First-principles data

Q: What does one-shot HSE06 on r2SCAN+rVV10 orbitals and geometries give for an isolated slab of 3 cation layers cleaved from bulk brookite TiO2 parallel to (210) (indexed on a 9.2 × 5.4 × 5.1 Å cell, bare) (remark: not checked against measurements; these methods wrongly put other TiO2 phases below rutile)?
A: The relative energy with respect to the bulk rutile phase (P42/mnm) is 233.7 meV per cation and the excess energy of the underlying bulk polymorph over bulk rutile (P42/mnm) is -42.7 meV per cation.